First-principles data

1. F-43m GaP containing 7.7×10²⁰ cm⁻³ of Be_Ga defects (3.12% of Ga sites), periodically repeated neutral dopants, lattice constants fixed at the undoped r2SCAN values, no SOC: HSE06 on r2SCAN geometries (remark: not checked against measurements) valence band maximum relative to the Fermi level 0.220 eV, energy difference between the conduction band edge and the Fermi level (Ec − EF) 2.459 eV
2. planar-constrained hexagonal h-GaN with 16.7% of the cations replaced by Mg and 16.7% by Hf, pinned to the wurtzite polymorph's (0001) surface mesh, biaxial in-plane strain of +2%, cation disorder from a single Ga32Mg8Hf8N48 SQS: r2SCAN+rVV10 ECN of N 3.6, mean bond length of nitrogen atoms 1.958 Å
3. adsorbed C2H5 on Me-amd-precovered (3.1 nm⁻²) Ru(0001), 1.59 nm² cell, Me-amd: N,N'-dimethylacetamidinate: r2SCAN+rVV10//rev-vdW-DF2 (remark: the same calculation in rev-vdW-DF2 missed its lab check on clean surfaces; the clean surface's cell may differ in width) adsorption energy relative to that on the clean surface (positive = destabilized) 0.75 eV
4. amorphous gallium-zinc oxide (1:1 Ga:Zn), O vacancy holding one H (charge 0; as H on metal; the missing O was bonded to 2 Ga and 1 Zn; nearest metals Ga at 1.9 Å, Ga at 2.0 Å, Zn at 3.4 Å, Ga at 3.7 Å and Ga at 3.7 Å): HSE06 (remark: not checked against measurements; a learned potential made the glass) energy above the average of the two neighbouring charge states (positive values indicate a form that is never stable) 0.49 eV
5. gaseous Al(allyl)2, name: bis(allyl)aluminium: G0W0@ωB97X-D3(BJ)//ωB97X-D3(BJ) (remark: not checked against measurements) vertical ionization energy from occupied level 13 (counted from the HOMO, degenerate levels as one) 14.8 eV, vertical ionization energy from occupied level 14 (counted from the HOMO, degenerate levels as one) 15.7 eV, vertical ionization energy from occupied level 15 (counted from the HOMO, degenerate levels as one) 16.5 eV, vertical ionization energy from occupied level 16 (counted from the HOMO, degenerate levels as one) 18.3 eV, vertical ionization energy from occupied level 17 (counted from the HOMO, degenerate levels as one) 18.7 eV, vertical ionization energy from occupied level 18 (counted from the HOMO, degenerate levels as one) 21.6 eV
6. amorphous gallium-zinc oxide (5:1 Ga:Zn), O atom (bonded to 3 Ga; 2.50 Å from the defect) (the higher in coupling of 2 such) at an O vacancy holding two H (charge +2; as one H on metal and a hydroxyl; the missing O was bonded to 3 Ga; nearest metals Ga at 1.8 Å, Ga at 2.0 Å, Ga at 2.2 Å, Ga at 3.1 Å and Zn at 3.6 Å): r²SCAN (remark: such values missed their lab check; a learned potential made the glass) ¹⁷O NMR quadrupolar coupling parameter C_Q 4.31 MHz, asymmetry ηQ of the quadrupole coupling tensor 0.21
7. m-ZrO2, nickel on the zirconium site (Ni_Zr), charge +2, spin 1, about C1 symmetry, nucleus: O with 1 Ni at 2.00 Å and 3 Zr at 2.19 to 2.66 Å, 2.93 Å from the atom with the most spin: PBEsol on HSE06 geometries (remark: a lower, rearranged state exists) ¹⁷O isotropic hyperfine coupling constant -3.84 MHz, anisotropic part b of the ¹⁷O hyperfine interaction (A∥ = a_iso + 2b) -7.23 MHz, ¹⁷O quadrupole coupling constant -5.17 MHz, Voronoi spin population of the atom 0.098 electrons
8. the second transition state in the aqueous cleavage of the Ge-O bond of Ge(GeH3)3-OGeH3 (a cluster model of germanium's native oxide) by HF2⁻, 3 further explicit waters, etchant at 1 mol/L, associative path; at this point: Ge-F forms, Ge-O breaks and H transfer: B3LYP-D4/C-PCM Ge–O distance to the leaving group 3.285 Å, unsigned wavenumber of the imaginary mode 56 cm^-1, incipient Ge–F bond length 3.021 Å, angle between the forming bond and the leaving-group bond 46 deg
9. fluorine incorporated in place of oxygen in an amorphous Ga-Zn-O network (Ga-to-Zn ratio of 1 to 2), site-averaged, EF at the CBM, relative to ½F2 and ½O2: HSE06 (relaxed in HSE06) (remark: a learned potential made the glass; not checked against measurements) formation energy in charge state +1 -0.45 eV
10. α-cristobalite SiO2(101) with 4.9 single silanols per nm², band of the wag of OH2 bonded to Mg (mixed with the rock of OH2 bonded to Mg; skeletal bend at Si bonded to four O; one mode per cell) at the reacting site before the step Mg-O-H* + HfCl4 → Mg-O-HfCl3* + HCl (earlier: MgCp2 binds at O-H and loses Cp as CpH, then H2O replaces the grafted group's Cp with OH, releasing CpH), 1.6 nm² cell: PBEsol (remark: such values missed their lab check in r2SCAN+rVV10; other bonds also changed, which the equation doesn't show) ν̃_harm 913 cm^-1
11. decomposition of SiHCl2* into SiCl2* and H* over Ni/Si-terminated NiSi(010) (lattice constants ordered b < a < c): RPBE//rev-vdW-DF2 activation barrier relative to the adsorbed reactant 0.26 eV
12. bixbyite In2O3, arsenic on the oxygen site (As_O), using elemental reference phases for the atomic chemical potentials: rev-vdW-DF2 with HSE06 band edges (remark: an unsure finite-size correction; not checked against measurements) defect formation energy with EF halfway between the VBM and CBM 2.96 eV, equilibrium charge state for a mid-gap Fermi level 5 e
13. formation of the [Mg(C2H5O7P2)(H2O)4]⁻ anion by H⁺ release from aqueous [Mg(C2H6O7P2)(H2O)4], ligand, in any protonation state: 1-hydroxyethane-1,1-diphosphonate: ωB97M-V/SMD//B3LYP-D4 with no outer waters and a literature proton hydration energy (remark: this method missed its lab check; the method's mean absolute error on like measurements is 4.1 log units) negative base-10 logarithm of the acid dissociation constant at 25 °C 5.2, standard Gibbs free energy of reaction at 25 °C 29.5 kJ mol⁻¹
14. HfZrO4 [P21], Be on Hf's site, an ordered alloy: r2SCAN with HSE06 band edges (remark: a further charge may be stable) maximum stable charge state 0.00 e, lowest stable charge state q -2 e
15. Al3Nb [I4/mmm], D022 structure, [111] tensile loading, all other stress components relaxed to zero: r²SCAN (remark: past the first instability in r2SCAN) lateral strain in the [1-10] direction at 15% elongation -1.1 %, lateral strain in the [1-10] direction at 17.5% elongation -1.3 %, lateral strain in the [1-10] direction at 20% elongation -1.5 %, lateral strain in the [1-10] direction at 22.5% elongation -1.7 %, lateral strain in the [1-10] direction at 25% elongation -1.8 %, lateral strain in the [1-10] direction at 27.5% elongation -1.8 %
16. uncovered (0001) face of cobalt, band of the bend of CH bonded to two C and Co (mixed with the bend of CH bonded to two C; the highest in wavenumber of 3 such; 2 modes per cell) at the reacting site after the step aniline → NHPh* + H* (aniline dissociates at a bond to H), simulation cell of 0.8 nm²: PBEsol (remark: such values missed their lab check in r2SCAN+rVV10; the product may have lower forms) intensity-weighted ⟨ν̃_harm⟩ 1336 cm^-1
17. the reaction CCHCHCCHC* → CCHCHC* + CHC* on Al/Ru-terminated RuAl(110): r2SCAN+rVV10//rev-vdW-DF2 (remark: the same calculation in rev-vdW-DF2 missed its lab check; the slab's lower magnetic state isn't used) activation barrier relative to the adsorbed reactant 1.24 eV
18. Si3H8 on Si-terminated Mo3Si(110) with 8.9 Cl atoms per nm² preadsorbed, A = 1.35 nm²: rev-vdW-DF2 (remark: this method missed its lab check on clean surfaces) adsorption energy (negative values indicate binding) -0.38 eV
19. ordered Ge0.25Si0.75 [P-4m2], platinum at an interstitial site (Pt_i), atomically ordered alloy, growth limit most favourable to defect formation, platinum chemical potential of -1.38 eV measured from the element: r2SCAN with HSE06 band edges (remark: a lower state may be missing; not checked against measurements) defect formation energy with EF halfway between the VBM and CBM 2.61 eV
20. the reaction C2* → 2 C* on Al-terminated Ni2Al3(10-11): harmonic transition-state theory on rev-vdW-DF2 (remark: this method missed its lab check on barriers; the saddle has no imaginary mode on a rigid slab; a much lower path may exist) log10 of the forward rate coefficient in s⁻¹ at 200 °C -7.8, log10 of the forward rate coefficient in s⁻¹ at 300 °C -4.2, log10 of the forward rate coefficient in s⁻¹ at 400 °C -1.7, 300 °C reverse rate constant per site at unit coverages, log10(k/s⁻¹) -15.3
21. clean In0.5Ga0.5As(110) surface, surface Ga atom (bonded to 3 As, and to O of the adsorbate; 0.6 Å below the adsorbate-free surface's top heavy atom) beside intact adsorbed MeOH, θ = 0.69 nm⁻²: PBEsol ΔSCF on r2SCAN+rVV10 geometries (remark: its lab check passed, but had no case like this; the alloy is an ordered stand-in; its calibration, in a metal, may not carry over) Ga 2p3/2 binding energy (referenced to the vacuum level of the adsorbate-free surface, calibrated to one measured line) 1121.75 eV
22. amorphous indium-gallium oxide (2:1 In:Ga), O atom (bonded to 1 In and 2 Ga; 2.79 Å from the defect) at an O vacancy with one H 2.8 Å away (charge -1; as H on metal; the missing O was bonded to 2 In and 2 Ga; the metals nearest to the vacant site are In at 1.8 Å, Ga at 1.9 Å, In at 2.2 Å, Ga at 2.5 Å and Ga at 3.6 Å): LAK on r2SCAN geometries (remark: such values missed their lab check; a learned potential made the glass; metals trap two of the electrons, and in HSE06 such forms are almost never as stable as charge +1; includes a lasting rearrangement of the glass) ¹⁷O NMR quadrupolar coupling parameter C_Q 4.26 MHz
23. a single Ru adatom at a close-packed step of Au(100): transition-state theory on RPBE with r2SCAN+rVV10's prefactor (remark: the same calculation in r2SCAN+rVV10 missed its lab check on barriers; the adatom is metastable, as it's lower once it enters or rearranges the surface; the prefactor is assumed, and may be tenfold off; only a scale, as the barrier is under 3 kT) exchange-mediated step-descent rate per path, 100 °C 3.4e+11 s⁻¹, exchange-mediated step-descent rate per path, 250 °C 6.9e+11 s⁻¹, exchange-mediated step-descent rate per path, 400 °C 1e+12 s⁻¹
24. zinc-blende Si0.5Ge0.5, defect pair of phosphorus on the silicon site and phosphorus on the germanium site (P_Si–P_Ge), an ordered alloy, charge 0, C3v symmetry, atom: the defect's P nearest to Ge, with 3 Ge as neighbours: r²SCAN largest wavenumber from the one-atom partial Hessian (rest of the lattice frozen) 326 cm^-1, Einstein wavenumber along the intermediate principal axis (all other atoms fixed) 326 cm^-1, ν̃_E (softest axis, all other atoms fixed) 205 cm^-1
25. θ-Al2O3, defect pair of an oxygen monovacancy and silicon on the aluminum site (V_O–Si_Al), charge 0, spin 1/2, on the Al site with 4 O at a mean 1.77 Å and the O site with 3 Al at a mean 1.79 Å, about C1 symmetry, nucleus: O with 1 Si at 1.75 Å and 3 Al at 1.94 to 2.10 Å, 4.46 Å from the atom with the most spin: HSE06 ¹⁷O principal hyperfine coupling constant (smallest in magnitude) -43.5 MHz, principal component of A(¹⁷O) with the second-largest magnitude -44.2 MHz, largest-magnitude principal value of the ¹⁷O hyperfine tensor -59.5 MHz, core-polarization contribution to the ¹⁷O isotropic hyperfine coupling constant 3.12 MHz
26. In-Ga-Zn oxide (amorphous, 1:4:1 metal atomic ratio), 12 Zn atoms, pristine, quenched model 4: r²SCAN (remark: not checked against measurements; a learned potential made the glass) site-to-site standard deviation of the initial-state zinc 1s core-level shift 0.27 eV, minimum initial-state ΔBE(Zn 1s) referenced to the average BE -0.33 eV, maximum initial-state Zn 1s binding-energy shift relative to the mean over these atoms 0.61 eV
27. a Si dangling bond (backed by two O and one Si) near the interface of SiO2 on Si(110), 1.4 Å into the amorphous SiO2 from interface 1, total charge 0, reaction: Si-F + H2O → Si-OH + HF: r²SCAN (remark: one path at one site in one model; a route with other bond changes is lower; the products have a lower arrangement; not checked against measurements) barrier height for the reverse reaction 0.73 eV
28. breaking of the Ti-O bond by HCl(aq) in titanium silicate modeled as the cluster TiF3-OSi(OH)3, via initial addition of the incoming ligand to the metal, 1 M etchant as a preformed complex, 3 added explicit waters: r2SCAN-D4/SMD//B3LYP-D4 (remark: this method missed its lab check; rough, as its top isn't a saddle; the metal has fewer neighbors than in many solids, so may react far more easily than its film; the metal may hold too few waters; ωB97M-V's barriers on metals are below measured ones; forms with a further bridge, which can be much lower, were left out) Gibbs free energy barrier at 25 °C (largest rise from the reactants or any preceding minimum) 41.5 kJ mol⁻¹, log10 of the Eyring rate constant per bond (s⁻¹) at 25 °C and 1 M preassociated etchant 5.5
29. substitutional Cl at an Al site of the coincidence interface joining Al-terminated θ-phase CuAl2(001) to Ta-terminated WC-structured TaN(0001), Γ = 1/1.08 atoms/nm², 3:15 interface supercell, twisted by 15°, TaN lattice strained 0.1% and -3.7%: RPBE (remark: not checked against measurements; an idealized interface, with no sites tried inside the TaN; the solute relaxes over 1 Å off that site) energy change on moving the solute from a substitutional site in bulk CuAl2 to the most stable segregation site -1.46 eV
30. a-InGaZnO4 (cooling rate 3 K/ps), In atom (with a share of the trapped electrons; neighbours O at 2.22, 2.27, 2.34 and 2.39 Å; H at 2.12 Å; nearest metal In at 2.84 Å; 1.73 Å from the defect) at an O vacancy holding one H (charge -1; as H on metal; the missing O was bonded to 2 In and 2 Zn; nearest metals In at 1.7 Å, Zn at 1.9 Å, In at 2.1 Å, Zn at 2.4 Å and Ga at 3.4 Å): r²SCAN (remark: a learned potential made the glass; it may ionize in a larger cell; metals trap two of the electrons, and in HSE06 such forms are almost never as stable as charge +1) gain ΔNs in sphere-integrated s-state occupation, referenced to the same atom in the defect-free system 0.11
31. ordered In0.25Al0.75P [P-43m], nitrogen on the phosphorus site (N_P), alloy with an ordered atomic arrangement: HSE06 nearest-neighbour N–Al distance, charge state 0 1.99 Å, N off-site displacement, q = 0 0.05 Å
32. the gas-phase ligand exchange HfHF3 + AlH3 → HfH2F2 + AlH2F: ωB97X-D3(BJ) change in entropy from reactants to products at 298 K and 1 bar 14.6 J/(mol K), zero-point energy correction to the reaction enthalpy 1.9 kJ mol⁻¹